Calculated properties

Calculations on the nitrogen-vacancy pair (N_{O}–V_{Al}) in corundum (aluminium oxide) (charge -1, spin 1/2, about C1 symmetry, nucleus: O with 4 Al at 1.84 to 1.94 Å, 2.42 Å from the atom with the most spin) with HSE06 yield an isotropic ¹⁷O hyperfine coupling a of -11.5 MHz, an axial ¹⁷O hyperfine coupling b (A∥ = a + 2b) of -4.76 MHz, a quadrupole coupling eQVzz/h of ¹⁷O of 2.02 MHz, a field-gradient asymmetry η of 0.68, a net spin on the atom (in its Voronoi cell) of 0.026 electrons and a net s spin on the atom (in its PAW sphere) of 0.002 electrons.
With PBE0-D3(BJ)/SMD//B3LYP-D4, we obtain for the aqueous reaction Si(NHSiH3)F2-NHSiH3 + HF + H3O⁺ (Si–N cleavage, silicon nitride cluster model) (with 3 extra water molecules treated explicitly, 1 mol L⁻¹ preassembled etchant, via an associative pathway) (remark: this method missed its lab check; in ωB97M-V/SMD it lies below a neighboring minimum, so is no barrier from that side) a Gibbs energy of the second transition state relative to the separated reactants (H transfer, 25 °C) of 30.7 kJ/mol and a Gibbs energy of the fourth transition state relative to the separated reactants (Si-O forms, 25 °C) of -2.4 kJ/mol.
Calculations on the reaction MoF6 → MoF5* + F* at a full inhibitor layer of ethanol (bound by EtOH + OH* → C2H5O* + H2O; 3.4 per nm²), less one molecule per cell, on amorphous SiO2 with 4.1 OH per nm² (1.45 nm² cell) with HSE06-D3(BJ)//r²SCAN+rVV10 (remark: not checked against measurements; a product has no bond to the surface, and might desorb; one patch of a glass that a learned potential made; the slab has a lower form) yield a reaction energy (from the separated reactants to the adsorbed products) of -0.88 eV.
Calculations on the etch step F(g) → F (on its neighbour Si), with the surface's Si-Si parted (the first reaction of F• near the Ge-Si back bond of (*Si)2GeF2; once the site has reacted with 1 F2; Ge in place of the reacting Si atom) on Si(100)-(2×1) passivated with one F per dimer atom (two per dimer) (1.18 nm² slab cell) with rev-vdW-DF2//r²SCAN+rVV10 (remark: not checked against measurements) yield a reaction energy (from the separated reactants to the product) of -3.42 eV.
With PBEsol, we obtain for perovskite-structured CaHfO3 (orthorhombic Pnma crystal, free of mechanical stress) (remark: not checked against measurements) a lowest zone-center optical phonon (20-atom cell, no LO-TO splitting) of 83 cm-1 and a highest zone-center optical phonon (20-atom cell, no LO-TO splitting) of 790 cm-1.
With transition-state theory on r²SCAN+rVV10, we obtain for the reaction O-H* + Hf(NMe2)4 → O-Hf(NMe2)3* + HNMe2 (with further changes of bonds; Hf(NMe2)4 = tetrakis(dimethylamido)hafnium) on TiN(111) with a full monolayer of O at the next-layer N lattice sites and 1/3 ML H bonded to O (0.93 nm² supercell, gas pressure 10 Pa) (remark: this method missed its lab check on sticking probabilities; a lower, reacted state exists; an upper limit; no saddle was found) a log10 of the reaction probability per collision (250 °C) of 0.0.
Calculations on one NH3 molecule in hydrogenated amorphous silicon carbide (SiC:H) with 42% H (modelled as Si40C44H60) (at one cell's bottleneck, centred 1.47 Å from the nearest atom of the undisturbed glass, closest contact H to H 1.69 Å) with r²SCAN+rVV10 (remark: the glass is a bond-switching model; a lower path may be missing) yield a length of the hop over the barrier of 3.8 Å, a largest net move of an atom of the glass in the hop over the barrier of 0.4 Å, a barrier of that single hop from its shallower side (at coarser settings) of 0.33 eV and a barrier of that single hop from its deeper side (at coarser settings) of 0.83 eV.
With r²SCAN+rVV10, we obtain for N-adsorbed Cu(110) (θ = 16.7 N/nm², initially adsorbate-free surface) (0.72 nm² slab cell) (remark: a rebuilt layer, which a real surface needn't reach; the slab may be too thin) a mean Bader charge (added N bonded to 5 Cu, with at least one of those over 0.6 Å above it) of -1.32 e and a mean N-Cu bond length (added N bonded to 5 Cu, with at least one of those over 0.6 Å above it) of 1.842 Å.